We ran GGA-PBEsol on ScZnGa2 (space group R-3m) and found that its bulk elastic modulus is 82 GPa.
We ran PET-OMAD-S (machine-learned potential) on ordered AlP0.75Sb0.25 (space group Amm2) (-3.6% [100] uniaxial strain) and found that its mean atomic volume is 22.0 Å^3/atom.
When Cs2ZnMgI2Br4 (space group I4/mmm) is calculated with r²SCAN, the formation energy is -1.60 eV/atom.
When SnGe (space group R-3m) (+1% biaxial strain in the (0001) plane) is calculated with GFN1-xTB (tight binding), the mean atomic volume is 28.9 Å^3/atom.